r²SCAN+rVV10 run on bare Co(0001), surface Co atom (bonded to 9 Co, and to Si of the adsorbate; level with the adsorbate-free surface's top heavy atom; one of 2 alike) beside the adsorbed product of the step SiH2Cl* → SiH2* + Cl* (earlier: SiH2Cl2 dissociates at its bond to Cl), coverage 1.19 per nm² (remark: the product may have lower forms) finished: smallest bond length d(Co–Co) = 2.40 angstrom, longest Co–Co bond = 2.52 angstrom, d(Co–Si_ads) = 2.25 angstrom